Computed values

When Nb3W2Mo4 in #164 is calculated with PET-MAD-S 1.6 (machine-learned potential), the bulk modulus is 172 GPa.
We ran PBEsol on NbW6Mo5 in Immm and found that its bulk modulus is 294 GPa.
We ran PBEsol on La2Cu3Si in #194 and found that its bulk modulus is 91 GPa.
When YNi2Cu in #166 is calculated with PET-OMat-S (machine-learned potential), the bulk modulus is 96 GPa.
We ran PET-OMat-S (machine-learned potential) on Ca3Au6Si2Ge4 in #42 and found that its bulk modulus is 75 GPa.
We ran r2SCAN on Fe3Pt2Ni in C2/m and found that its bulk modulus is 204 GPa.
We ran MACE-MPA-0 (machine-learned potential) on Ir3Co4 in #160 and found that its bulk modulus is 266 GPa.
When CaCuSn in #189 is calculated with PET-OMAD-S (machine-learned potential), the bulk modulus is 59 GPa.
When Ta3Mo3C4N2 in #3 is calculated with r2SCAN, the bulk modulus is 347 GPa.
We ran PBEsol on BaSrCuGe in #160 and found that its bulk modulus is 18 GPa.
When Ta2MoCo9 in #164 is calculated with PBEsol, the bulk modulus is 281 GPa.
We ran PET-OMat-S (machine-learned potential) on Pd3Ni4 in #160 and found that its bulk modulus is 182 GPa.
When Ba6Au3As2P in #71 is calculated with PET-OMat-S+D3(BJ) (machine-learned potential), the bulk modulus is 39 GPa.
We ran PBEsol on gallium phosphide (GaP) in #136 and found that its bulk modulus is 77 GPa. In experiments on GaP (zincblende, F-43m), the bulk modulus is 88.7 GPa.
We ran PET-OMAD-S (machine-learned potential) on TaNb2Mo5C8 in Pm and found that its bulk modulus is 304 GPa.
We ran r2SCAN on BaAsP2 in #2 and found that its bulk modulus is 43 GPa.